At the rev-vdW-DF2 level, the surface reaction N2* → 2 N* over the Al-terminated (110) plane of Al3Ti (remark: this method missed its lab check) shows an activation barrier relative to the adsorbed reactant of 0.30 eV and an ETS − E(gas-phase reactant) of -0.43 eV.